First-principles data

## ordered IrSn0.5Ge0.5 (No. 164), SL with (m, n) = (4, 4)
r2SCAN results
power reflection coefficient at 589 nm: 61.35 %
n at 589 nm: 2.166
k at 589 nm: 3.520
n at 193 nm: 1.878
k at 193 nm: 2.585

## RuIrNi4Al2C (No. 99), SL with (m, n) = (1, 1)
PBEsol results
power reflection coefficient at 589 nm: 56.58 %
n at 589 nm: 2.736
k at 589 nm: 3.354
n at 193 nm: 2.137
k at 193 nm: 1.921

## rhombohedral perovskite potassium niobium oxide
HSE06 results
remark: doubtful: two programs disagree under PBEsol
power reflection coefficient at 589 nm: 12.91 %
n at 193 nm: 2.449
k at 193 nm: 1.149
experiment: KNbO3 (Amm2): refractive index = 2.3

## TaNb2WGa2 (No. 99), SL with (m, n) = (2, 2)
PBEsol results
power reflection coefficient at 589 nm: 50.86 %
n at 589 nm: 3.762
k at 589 nm: 2.818
n at 193 nm: 1.697
k at 193 nm: 2.810

## Zn4SeTe3 (R3m)
CAM-B3LYP results
power reflection coefficient at 589 nm: 17.27 %
n at 589 nm: 2.422
k at 589 nm: 0.000
n at 193 nm: 3.483
k at 193 nm: 1.108

## rutile TiO2 (P42/mnm)
r2SCAN results
remark: doubtful: two programs disagree under PBEsol
power reflection coefficient at 589 nm: 23.80 %
n at 589 nm: 2.905
k at 193 nm: 1.096
experiment: refractive index = 2.9 (rutile, larger of the two principal indices)

## EuGe2-type barium silicide
r2SCAN results
power reflection coefficient at 589 nm: 39.85 %
n at 589 nm: 3.377
k at 589 nm: 1.817
n at 193 nm: 1.023
k at 193 nm: 2.205

## Ru2Ni4Al2C (No. 123)
r2SCAN results
power reflection coefficient at 589 nm: 57.91 %
n at 589 nm: 2.657
k at 589 nm: 3.446
n at 193 nm: 2.091
k at 193 nm: 1.795

## InN (P42/mnm)
GAM results
power reflection coefficient at 589 nm: 21.20 %
n at 589 nm: 2.565
k at 589 nm: 0.559
n at 193 nm: 1.912
k at 193 nm: 1.174
experiment: InN (wurtzite, P63mc): refractive index = 2.9 (300 K)

## HfZrRh2Pd2Ag2 (No. 47), SL with (m, n) = (2, 2)
r2SCAN results
power reflection coefficient at 589 nm: 59.94 %
n at 589 nm: 5.636
k at 589 nm: 3.498
n at 193 nm: 1.153
k at 193 nm: 2.001

## TiSeS (Imma), 1 + 1 superlattice
HLE17 results
power reflection coefficient at 589 nm: 30.07 %
n at 589 nm: 2.613
k at 589 nm: 1.376
n at 193 nm: 0.770
k at 193 nm: 1.119

## Sr2Ag2AsBi (No. 156)
PBEsol results
power reflection coefficient at 589 nm: 57.53 %
n at 589 nm: 5.055
k at 589 nm: 3.308
n at 193 nm: 1.220
k at 193 nm: 1.857

## Ni3C (P6322)
PBEsol results
remark: doubtful
power reflection coefficient at 589 nm: 46.08 %
n at 589 nm: 2.760
k at 589 nm: 2.517
n at 193 nm: 1.309
k at 193 nm: 1.619

## Ir2Ni4Al2C (No. 123)
PBEsol results
power reflection coefficient at 589 nm: 57.61 %
n at 589 nm: 2.688
k at 589 nm: 3.430
n at 193 nm: 2.219
k at 193 nm: 1.811

## W3Pb (No. 223)
SCAN results
power reflection coefficient at 589 nm: 54.66 %
n at 589 nm: 4.541
k at 589 nm: 3.060
n at 193 nm: 1.955
k at 193 nm: 2.568

## Pd4Si (No. 65)
LDA results
power reflection coefficient at 589 nm: 54.76 %
n at 589 nm: 2.714
k at 589 nm: 3.194
n at 193 nm: 1.367
k at 193 nm: 1.561

## ordered Ta3Al0.5Ga0.5 (No. 12), SL with (m, n) = (2, 2)
PBEsol results
power reflection coefficient at 589 nm: 53.05 %
n at 589 nm: 3.438
k at 589 nm: 3.097
n at 193 nm: 1.619
k at 193 nm: 2.240

## BaAu2AlGa (Pmm2), 1 + 1 superlattice
r2SCAN results
remark: doubtful: two programs disagree under PBEsol
power reflection coefficient at 589 nm: 64.25 %
n at 589 nm: 2.510
k at 193 nm: 1.849

## TaCo4Cu (No. 216)
v2-sregTM results
remark: doubtful
power reflection coefficient at 589 nm: 57.13 %
n at 589 nm: 3.191
k at 589 nm: 3.495
n at 193 nm: 0.892
k at 193 nm: 2.353

## MoRuCo (No. 194)
r2SCAN results
power reflection coefficient at 589 nm: 68.33 %
n at 193 nm: 0.817

## Zr2Nb2AlGa (P4/nmm), 2 + 2 superlattice
SG4 results
power reflection coefficient at 589 nm: 48.79 %
n at 589 nm: 3.260
k at 589 nm: 2.705
n at 193 nm: 1.581
k at 193 nm: 2.070

## Cr4In (I4/m)
PBEsol results
remark: not the ground state; doubtful
power reflection coefficient at 589 nm: 64.28 %
n at 589 nm: 4.579
n at 193 nm: 1.566
k at 193 nm: 2.262

## MoMnFeGa (No. 216)
PBEsol results
power reflection coefficient at 589 nm: 64.75 %
n at 193 nm: 1.469

## TaWCo8Cu2 (No. 115), SL with (m, n) = (1, 1)
r2SCAN results
remark: doubtful: a missing or small moment may come from starting with too little spin, or none
power reflection coefficient at 589 nm: 60.33 %
n at 589 nm: 3.441
n at 193 nm: 1.144